Simulation summary

OH-terminated amorphous SiO2 (4.1 OH nm⁻²), MoCl5 adsorbed on a full inhibitor layer of acetic acid (bound by AcOH + OH* → C2H3O2* + H2O; 3.4 per nm²), 1.45 nm² periodic slab model | r²SCAN+rVV10 (remark: one patch of a glass that a learned potential made; the slab has a lower form) | shortest molybdenum–oxygen distance, from the molecule to an inhibitor: 2.13 Å | h(Mo) of the precursor above the uppermost heavy atom of the unperturbed layer: 0.5 Å | Bader net charge of the adsorbate: -0.12 e